Within rev-vdW-DF2, Mo(CH3C(O)CHC(CH2)O)(acac)(ads) → Mo(acac)(ads) + CH3C(O)CHC(CH2)O(ads) on Mo(111) (acac: acetylacetonate) (remark: close to its periodic image, so may depend on the cell's size; the barrier may be far too high, as the path may not begin at the reactant's lowest pose) is found to have a Mo-O bond length in the transition state (breaking bond) of 2.48 Å, a ν_imag of the transition state (magnitude, slab frozen) of 59 cm⁻¹, a q_ads(TS), net Bader charge of -2.46 e and a ZPE correction to the forward barrier of 0.00 eV.